AlCu2Ba in R-3m
functional: LDA
electronic density of states near the Fermi level (within about 0.2 eV): 0.516 states/eV per atom
avg. Fermi velocity vF: 5.719 10⁵ m/s

Mo4Ni3 in Cmmm, Pb substituting for Mo (15-fold site), 1 in 16
functional: r2SCAN+SOC
electronic density of states near the Fermi level (within about 0.4 eV): 1.077 states/eV per atom

Cu2SrO2 in I41/amd, Sc on the Cu site (Sc_{Cu}), substitution level 1/12
functional: HSE06
c lattice constant: 9.607 Å
average distance from the dopant site to its 2 nearest neighbors: 1.968 Å
ΔV_atom/V_atom: 5.211 %

Sr2GeO4 in Fddd, (010) facet, slab thickness = 10.4 Å
functional: OFR2
remark: doubtful: it includes the strain energy of another functional's geometry
surface energy σ: 1.04 J/m²

AgTi3 in P4/nmm, (100) facet, slab thickness = 8.6 Å
functional: HSE03
remark: doubtful: it includes the strain energy of another functional's geometry
surface energy σ: 1.83 J/m²

Ag3Pt in Pm-3m, Ir on the Pt site (Ir_{Pt}), substitution level 1/8
functional: LDA
electronic density of states near the Fermi level (within about 0.4 eV): 0.446 states/eV per atom

Si2CGe in C2, (100) facet, slab thickness = 17.2 Å
functional: rMS-RPBEl
calculated energy band gap: 0.40 eV

CuNiLaCa in Amm2, (110) facet, slab thickness = 4.3 Å
functional: LDA
workfunction: 2.75 eV

IrCoZn6 in Pmm2, Mg substituting for Zn (site 1 of 4), 1 in 24
functional: r2SCAN
cell length a: 4.230 Å
b: 5.259 Å
c lattice constant: 4.743 Å
average distance from the dopant site to its 12 nearest neighbors: 2.702 Å
ΔV_atom/V_atom: 0.782 %

Ag2S3 in Fdd2, (100) facet, slab thickness = 9.0 Å
functional: r2SCAN
calculated lowest direct band-gap energy E_dir: 1.063 eV

CdSn2Te3 in I4/mmm, (100) surface, 8.8 Å film
functional: PBEsol
EA: 4.35 eV

Pt8In in I4/mmm, (100) surface, 16.8 Å film
functional: r2SCAN+SOC
remark: doubtful: it includes the strain energy of another functional's geometry
surface energy σ: 2.10 J/m²

WSi5C6 in Pmm2
functional: GFN1-xTB (tight binding)
electronic density of states near the Fermi level (within about 0.4 eV): 0.153 states/eV per atom

PtPd5Nb4 in Amm2
functional: SevenNet-0 (machine-learned potential)
cell volume per atom: 16.5 Å3/atom

ZnCuHf in P31m
functional: PBEsol
electronic density of states near the Fermi level (within about 0.4 eV): 0.620 states/eV per atom

Au4Pd4Cr in I4/mmm, neutral interstitial B (B_{i}), supercell size: 27 atoms
functional: r2SCAN-L
remark: not the ground state; doubtful
total spin moment ms of the cell: 11.68 μ_B

SnZr8 in I4/mmm, (110) facet, slab thickness = 6.8 Å
functional: r2SCAN
electronic density of states near the Fermi level (within about 0.2 eV): 1.848 states/eV per atom

SnAg2S2Se in Cmc21
functional: PBEsol
cell volume per atom: 24.6 Å3/atom

ReI3 in P21/m, W substituting for Re (7-fold site), 1 in 6
functional: r2SCAN+rVV10
calculated largest eigenvalue gap in the neighborhood of the Fermi level: 0.510 eV
calculated occupied-unoccupied gap: 0.247 eV

Sc6GeTe5 in C2/m, (010) facet, slab thickness = 12.2 Å
functional: HSE06
remark: doubtful: it includes the strain energy of another functional's geometry
surface energy σ: 0.60 J/m²

Zn2Y2Ca, (100) film, thickness ≈ 12 Å, indices referred to the ordered cell
functional: HSE06
calculated energy band gap: 0.00 eV

Sr3BaLiB3N6 in R-3m
functional: PET-OMAD-S (machine-learned potential)
cell volume per atom: 14.9 Å3/atom

Ba3SbO6 in R-3
functional: rev-vdW-DF2
electronic density of states near the Fermi level (within about 0.4 eV): 0.895 states/eV per atom

MgKSbCl6 in P312
functional: ωB97X
calculated energy band gap: 8.74 eV